First-principles data

Manganese incorporated on the titanium sublattice (MnTi) in rutile (titanium(IV) oxide) (charge 0, spin 3/2, about D2h symmetry) was studied in HSE, where its net unpaired spin on all manganese atoms combined equals 2.95 electrons, its net unpaired spin on all oxygen atoms combined equals 0.01 electrons and its net unpaired spin on all titanium atoms combined equals 0.04 electrons. Within DD-PBE0 on HSE06 geometries, manganese incorporated on the titanium sublattice (MnTi) in tetragonal strontium titanium trioxide (-1 charge state, S = 2, near-C1 symmetry) (remark: some of the distortion may be the host's own) is found to have a net unpaired spin on all manganese atoms combined of 3.65 electrons, a net unpaired spin on all oxygen atoms combined of 0.25 electrons, a net unpaired spin on all strontium atoms combined of 0.00 electrons and a net unpaired spin on all titanium atoms combined of 0.10 electrons.